LaPdNiSb2 (space group P4/nmm); DFT (r2SCAN); density of electronic states g(E) within roughly 0.2 eV on either side of the Fermi level: 0.385 states/eV per atom
Cu₂LaO₄Sb₂Se₂ (space group I4/mmm), point defect Co_{Cu}, 1 in 8; SOGGA (remark: doubtful: it includes the strain energy of another functional's geometry); substitutional energy: 0.27 eV
Y3Co (space group Pnma); DFT (r2SCAN); average volume per atom: 26.0 A^3/atom
ordered HgSe₀.₄Te₀.₆ (space group Imm2); MACE-MPA-0 (machine-learned potential); enthalpy of formation: -0.19 eV/atom
Zr6AuSn (space group Pm-3), Bi substituting for Sn, 1 in 4; optB88-vdW; density of electronic states g(E) within roughly 0.4 eV on either side of the Fermi level: 0.894 states/eV per atom
C₄Si₃Ti (space group Cm), (010)-oriented surface, 6.3 Å film; DFT (r2SCAN); E_surf: 2.26 J/m2
PtRhScY (space group P4mm), (110)-oriented surface, 7.0 Å film; EV93 (remark: doubtful); density of electronic states g(E) within roughly 0.2 eV on either side of the Fermi level: 0.690 states/eV per atom
HLuO (space group R3̄m); DFT (r2SCAN); average volume per atom: 11.7 A^3/atom
HgSSe₂Zn₂ (space group P3m1); DFT (r2SCAN); computed largest E_g near the Fermi energy: 0.487 eV; computed HOMO-LUMO gap: 0.487 eV
BaBiSbZn (space group C2/m), point defect V_{Sb}⁰, 32-atom cell, from the pure elements; optB88-vdW (remark: doubtful: it includes the strain energy of another functional's geometry); energy of formation: 1.67 eV
La₂Ni₃RhSi₄ (space group P4̄m2), point defect Laᵢ⁰, 30-atom cell; r2SCAN+rVV10; density of electronic states g(E) within roughly 0.4 eV on either side of the Fermi level: 0.452 states/eV per atom
F₆InMoZn (space group P312); HSE12s; net magnetic moment μ: 0.33 μB per atom
Ag4CuIn (space group P4/mmm), Au substituting for Ag (13-fold site), 1 in 16; SevenNet-l3i5 (machine-learned potential); substitutional energy: -0.21 eV
Ag₂BeSe₄Si (space group I4̄); SevenNet-l3i5 (machine-learned potential); average volume per atom: 23.0 A^3/atom
BiFO₃S (space group P2₁/m), (010)-oriented surface, 10.6 Å film; SevenNet-l3i5 (machine-learned potential); E_surf: 0.26 J/m2
GaSe₂TeY₄ (space group P2/m), point defect Sn_{Ga}, 1 in 4; rMS-RPBEl (remark: doubtful: it includes the strain energy of another functional's geometry); substitutional energy: -0.29 eV
Br₅CdCs₃ (space group I4/mcm), point defect V_{Cs}⁰ (11-fold site), 36-atom cell; hybrid DFT (HSE06); computed largest E_g near the Fermi energy: 4.334 eV; computed HOMO-LUMO gap: 0.000 eV; net spin magnetisation per cell: 1 μB; maximum local spin moment: 0.351 μB
BeHg₃Se₂Te₂ (space group Pmm2), point defect Sb_{Se} (next to 4 Hg), 1 in 8; hybrid DFT (HSE06); computed largest E_g near the Fermi energy: 0.231 eV; computed HOMO-LUMO gap: 0.000 eV
Mo₃Ta (space group Fm3̄m), (110)-oriented surface, 8.9 Å film; DFT (r2SCAN) (remark: doubtful); density of electronic states g(E) within roughly 0.2 eV on either side of the Fermi level: 0.696 states/eV per atom
TiRuCoAl (space group F-43m), (110) surface, 6.3 Å film; DFT (LDA); density of electronic states g(E) within roughly 0.2 eV on either side of the Fermi level: 0.792 states/eV per atom
Nb₂Pd₉Pt (space group P4/mmm), point defect Pt_{Pd}⁰ (site 3 of 4), 24-atom cell, from the pure elements; DFT (r2SCAN); energy of formation: -0.40 eV
Cd₃Pb₄S₅Te₂ (space group Cm); DFT (r2SCAN); enthalpy of formation: -0.60 eV/atom
Ti2RuZn (space group P4/mmm), Al substituting for Zn, 1 in 8; OFR2 (remark: doubtful: it includes the strain energy of another functional's geometry); substitutional energy: -0.27 eV
In₃La₃Pt₂Rh (space group P6̄2m), (101̄0)-oriented surface, 19.9 Å film; vdW-DF3-opt2; density of electronic states g(E) within roughly 0.2 eV on either side of the Fermi level: 0.717 states/eV per atom
Mo₂S₆Sr (space group C2/m); DFT (r2SCAN) (remark: doubtful); hole conductivity effective mass (directional harmonic mean): 0.618 m_0
Ag9ZnAl2 (space group P4/mmm), Cu substituting for Ag (site 3 of 4), 1 in 18; DFT (PBEsol); density of electronic states g(E) within roughly 0.4 eV on either side of the Fermi level: 0.290 states/eV per atom
Au₃Ge₂ (space group P1̄), (100)-oriented surface, 9.8 Å film; DFT (PBEsol); avg. NN distance r_NN: 2.600 Å; slab thickness between the outermost nuclei: 8.384 Å; minimum distance between any two atoms: 2.564 Å
AsB₆N₃P₂ (space group P3m1); GFN1-xTB (tight binding); density of electronic states g(E) within roughly 0.4 eV on either side of the Fermi level: 0.009 states/eV per atom
MnPd₄Pt (space group C2/m); PET-OMat-S (machine-learned potential) (remark: not the ground state); average volume per atom: 15.2 A^3/atom
F₆Li₂Pt (space group P4₂/mnm), (100)-oriented surface, 9.3 Å film; DFT (PBEsol); ionization energy: 7.95 eV
Cr2Hf2C3 (space group C2/m); PET-OMat-S (machine-learned potential); G_VRH: 140.8 GPa; VRH Young's modulus: 350.0 GPa; Poisson's ratio ν_H in the Hill approximation: 0.243; longitudinal wave speed c_L in a polycrystal: 6.398 km s⁻¹; v_t (polycrystal): 3.727 km s⁻¹; Θ_D (elastic): 543.2 K
BiInTe3 (space group P21/m), sheet, 1 layer; r2SCAN+D3(BJ); electron affinity: 4.58 eV